Simulation summary

Compound  Space group  Case  Method  Result
TaCoAl2  P4/mmm, tetragonal  -  PET-OMat-S (machine-learned potential)  single-crystal elastic constant C44 103.7 GPa; Hill-averaged Poisson ratio 0.287; longitudinal sound velocity v_l (polycrystalline) 5.567 km/s; speed of sound (shear waves, polycrystal) 3.044 km/s; Debye temperature from elastic constants 414.7 K
siderite (ferrous carbonate)  R-3c, rhombohedral  FM spin arrangement  rVV10  magnetization M 0.80 μB per atom
Ga4N3Cl3  -  two-dimensional crystal  HSE06@PBE  computed band gap 3.69 eV
ordered BaAl2As0.5P1.5  P2_1, monoclinic  under uniaxial strain of -1% in the [100] direction  PBE+D4  average volume per atom 23.8 Å3/atom